DFT results

RPBE gives an isolated sheet of WTe2 (εyy = +1.6%, other strain components zero, y in-plane and ⊥ shortest lattice vector) a theoretical direct gap Eg,dir of 1.139 eV.
DFT (PBEsol) gives an isolated sheet of ordered In0.75Ga0.25S (-0.5% in-plane biaxial strain) a theoretical direct gap Eg,dir of 2.161 eV.
HSE06@PBE predicts that Cd2OFCl (space group Cmme) (on the lattice of Pb2OFCl) has a theoretical direct gap Eg,dir of 2.346 eV.
PBE0@PBE gives ordered Sn0.5Ge0.5O2 (space group No. 31) (-1% [100] uniaxial strain) a theoretical direct gap Eg,dir of 3.589 eV.
DFT (PBEsol) gives ordered Cd0.5Mg0.5Cl2 (space group No. 82) a theoretical direct gap Eg,dir of 3.982 eV.
hybrid DFT (HSE06) predicts that NaCuS (space group P4/nmm) (+3% biaxial strain in the (001) plane) has a theoretical direct gap Eg,dir of 1.604 eV.
hybrid DFT (HSE06) gives CsAlO2 (space group Fd-3m) a theoretical direct gap Eg,dir of 6.175 eV.
DFT (PBE) gives HfSi2O6 (space group No. 21) a theoretical direct gap Eg,dir of 5.244 eV.
PBE+D3(BJ) predicts that ordered HfS0.25Se1.75 (space group No. 8) ((100) in-plane biaxial strain of -1.2%) (remark: doubtful: the gap is so narrow that the bands may be crossed or inverted) has a theoretical direct gap Eg,dir of 0.171 eV.
TASK gives ordered MgSe0.25Te0.75 (space group No. 156) ((0001) in-plane biaxial strain of -1%) a theoretical direct gap Eg,dir of 4.220 eV.
DFT (PBE) predicts that W4S3Se5 (space group P3m1) (+1% biaxial strain in the (0001) plane) has a theoretical direct gap Eg,dir of 1.126 eV.
PBE0 predicts that AlVO4 (space group P-421m) has a theoretical direct gap Eg,dir of 3.006 eV.